Simulation summary

a-InGaZnO4 (low density, 5.24 g/cc), O atom (neighbours Zn at 1.84 Å (which has 3 O), Ga at 1.86 Å (4 O), Zn at 1.90 Å (4 O); 3.05 Å from the defect) at an O vacancy (charge +2; the missing O was bonded to 2 Ga and 1 Zn; nearest metals Zn at 2.8 Å, Ga at 3.0 Å, Ga at 3.1 Å, Ga at 3.1 Å and Zn at 3.1 Å) / r2SCAN with half a core hole (remark: such values missed their lab check; a learned potential made the glass; includes a lasting rearrangement of the glass) / O K-edge XAS onset shift vs. the same atom in the defect-free structure: -0.02 eV / O K-edge NEXAFS centroid shift referenced to the same atom without the defect: 0.04 eV